1. cubic As1 In1 (#216), under uniaxial tension along [221], all other stress components relaxed: RPBE (remark: not checked against measurements) engineering tensile strain at peak stress 17.5 %
2. tetragonal Ir1 O2 (#136), rutile-type structure, uniaxial tension along [110], other stresses relaxed: DFT (PBEsol) (remark: not checked against measurements; in r2SCAN an instability sets in before the peak) engineering tensile strain at peak stress 15 %
3. hexagonal Be (#194), under uniaxial tension along [0001], all other stress components relaxed: RPBE (remark: not checked against measurements) engineering tensile strain at peak stress 15 %
4. cubic Ru1 Si1 (#221), under uniaxial tension along [221], all other stress components relaxed: DFT (PBEsol) (remark: not checked against measurements; in r2SCAN an instability sets in before the peak) engineering tensile strain at peak stress 25 %
5. orthorhombic Ge1 Ni1 (#62), MnP structure with b < a < c, under uniaxial tensile stress in the [010] direction: RPBE (remark: not checked against measurements) engineering tensile strain at peak stress 16.2 %
6. MgF2 (P42/mnm), rutile-type structure, in tension along [110], other stresses relaxed: DFT (PBEsol) (remark: not checked against measurements; in r2SCAN an instability sets in before the peak) engineering tensile strain at peak stress 15 %
7. hexagonal Al3 Ir1 (#194), structure type Na$_3$As, tensile axis ∥ [10-10], other σ$_{ij}$ = 0: RPBE (remark: not checked against measurements) engineering tensile strain at peak stress 11.2 %
8. cubic Cd1 Te1 (#216), under uniaxial tension along [221], all other stress components relaxed: DFT (PBEsol) (remark: not checked against measurements) engineering tensile strain at peak stress 20 %